| Formula | Symmetry | System | Functional | Remark | Result |
|---|---|---|---|---|---|
| 4H-carborundum | P63mc | Cr substitutional on Si (Cr_Si), 4H polytype, charge -1, spin 3/2, on the quasi-cubic site of Si, about Cs symmetry, nucleus: Si with 4 C at 1.86 to 1.91 Å, 3.13 Å from the atom with the most spin | HSE06 | - | spin density integrated over the atom's Voronoi cell 0.020 electrons; s-projected spin magnetization within the atom's PAW sphere 0.004 electrons; spin-up minus spin-down p occupation in the atom's PAW sphere 0.006 electrons; integrated d spin density inside the atomic PAW sphere 0.002 electrons |
| alpha-quartz silicon(IV) oxide | - | F–H defect pair (F_i–H_i), charge -1, spin 1/2, about C1 symmetry, nucleus: Si with 4 O at 1.66 to 1.72 Å and 1 F at 1.70 Å, 2.18 Å from the atom with the most spin | HSE06 | this charge is never the stable one | spin density integrated over the atom's Voronoi cell 0.002 electrons; s-projected spin magnetization within the atom's PAW sphere -0.002 electrons; spin-up minus spin-down p occupation in the atom's PAW sphere -0.002 electrons; integrated d spin density inside the atomic PAW sphere 0.002 electrons |
| diamond cubic elemental silicon | - | substitutional W atom (W_Si), charge 0, spin 1, about Td symmetry, nucleus: W with 4 Si at 2.44 to 2.45 Å, part of the defect and with the most spin | r2SCAN on HSE06 geometries | - | spin density integrated over the atom's Voronoi cell 1.526 electrons |
| o-hafnium(IV) oxide | Pca21 | N substitutional on O (N_O), charge 0, spin 1/2, on the O site with 3 Hf at a mean 2.10 Å, about C1 symmetry, nucleus: Hf with 6 O at 2.04 to 2.23 Å and 1 N at 2.18 Å, 2.18 Å from the atom with the most spin | r2SCAN on HSE06 geometries | the electron may be partly the host's own | spin density integrated over the atom's Voronoi cell -0.007 electrons |
| C (carbon) | Fd-3m | substitutional Cl atom (Cl_C), charge -1, spin 1, about C2v symmetry, nucleus: C with 4 C at 1.48 to 1.56 Å, 1.48 Å from the atom with the most spin, mean of 4 alike | r2SCAN on HSE06 geometries | - | spin density integrated over the atom's Voronoi cell -0.006 electrons |
| zinc-blende SiGe | - | Si self-interstitial (Si_i), an ordered alloy, charge -1, spin 1/2, about C1 symmetry, nucleus: Si with 4 Si at 2.35 to 2.46 Å and 1 Ge at 2.53 Å, part of the defect, 2.53 Å from the atom with the most spin | r2SCAN on HSE06 geometries | the state is in doubt; probably depends on the cell's size | spin density integrated over the atom's Voronoi cell 0.026 electrons |
| rutile SnO2 | P42/mnm | Si on Sn's site, charge +1, spin 1/2, about C2v symmetry, nucleus: Sn with 6 O at 2.06 to 2.11 Å, 4.85 Å from the atom with the most spin | HSE06 | - | spin density integrated over the atom's Voronoi cell 0.000 electrons |
| beta-trisilicon tetranitride | P63/m | C–vacancy defect pair (C_Si–V_N), charge 0, spin 1/2, on the N site with 3 Si at a mean 1.73 Å, about Cs symmetry, nucleus: Si with 4 N at 1.72 to 1.76 Å, 2.83 Å from the atom with the most spin, mean of 2 alike | r2SCAN on HSE06 geometries | - | spin density integrated over the atom's Voronoi cell 0.018 electrons |
| cubic Y2O3 | Ia-3 | vacancy of O, charge -1, spin 1/2, about C1 symmetry, nucleus: Y with 6 O at 2.25 to 2.34 Å, 3.85 Å from the atom with the most spin | r2SCAN on HSE06 geometries | - | spin density integrated over the atom's Voronoi cell 0.076 electrons |
| InGaZnO4 (indium gallium zinc oxide) | P2/m | W–vacancy defect pair (W_In–V_In), Ga and Zn ordered in rows, charge +1, spin 1/2, on the In site with 6 O at a mean 2.19 Å and the In site with 6 O at a mean 2.19 Å, about C1 symmetry, nucleus: In with 6 O at 2.14 to 2.22 Å, 5.06 Å from the atom with the most spin | PBEsol on HSE06 geometries | - | spin density integrated over the atom's Voronoi cell 0.000 electrons |
| α-gallium mononitride | - | F–vacancy defect pair (F_N–V_Ga), charge +1, spin 1, about Cs symmetry, nucleus: F with 3 Ga at 2.08 to 2.11 Å, part of the defect, 3.6 Å from the atom with the most spin | PBEsol on HSE06 geometries | the ground state is unsure | spin density integrated over the atom's Voronoi cell 0.001 electrons |
| monoclinic zirconium(IV) oxide | P21/c | Cu substitutional on Zr (Cu_Zr), charge +2, spin 3/2, about C1 symmetry, nucleus: Cu with 4 O at 1.80 to 1.84 Å, part of the defect, 1.84 Å from the atom with the most spin | DD-PBE0 on HSE06 geometries | a lower, rearranged state exists; the ground state is unsure | spin density integrated over the atom's Voronoi cell 0.012 electrons |